With DFT (PBEsol), we obtain for the (101) face of tetragonal Ti5AlPb2 in I4/mcm (9.3 Å slab) a specific surface energy of 1.7 J m⁻².